AlGaSc (P6_3/mmc, no. 194), constrained to the MgScGa lattice by hybrid DFT (HSE06) -> calculated band gap 0.00 eV
H6MnNa3 (R-3, no. 148), biaxially strained by -3.6% in the (11-20) plane by r2SCAN+rVV10 -> largest on-site spin moment 1.658 μ_B, strain energy E_s 6.706 meV per atom, average in-plane stress (tensile positive) -3.068 GPa
NaAgPtH6 (P312) by M06-SX -> calculated band gap 2.81 eV
CdHg2SeTe2 (P3m1, no. 156) by DFT (r2SCAN) -> lowest zone-center optical phonon frequency (negative if imaginary) 19.56 cm⁻¹
Sc3SnZn2 (P4/mmm, no. 123) by hybrid DFT (HSE06) -> average DOS within approximately ±0.2 eV of the Fermi level 0.427 states/eV per atom
Ca2O4Pd (Cmmm, no. 65) by DFT-PBEsol -> incompressibility 104 GPa
CdMg2O4Zn (P-4m2, no. 115), uniaxial ε_[001] = +1%, ε_⊥ = 0 by DFT (r2SCAN) -> mean NN distance 2.009 Å, shortest O–neighbor distance in the first coordination shell 1.980 Å, longest O bond length in the first coordination shell 2.194 Å
ordered Sc0.5Ga0.5N (Pmc2_1, no. 26) by DSH -> calculated min. direct gap 4.002 eV
HgPb3S3Se (R3m, no. 160) by WC (remark: doubtful) -> average electron effective mass 0.22 m_e
Sc2InYN4 (P2/m) by DFT (r2SCAN) -> direction-averaged hole mass m_h (harmonic mean) 0.445 m_e
Cl4La4SeTe3 (Fmm2, no. 42) by rVV10 -> direction-averaged hole mass m_h (harmonic mean) 0.470 m_e, maximum zone-centre vibrational frequency of the computational cell 206.2 cm⁻¹
Cr2Ga (I4/mmm, no. 139) by GAM -> average DOS within approximately ±0.2 eV of the Fermi level 0.982 states/eV per atom, mean Fermi speed 2.350 10⁵ m/s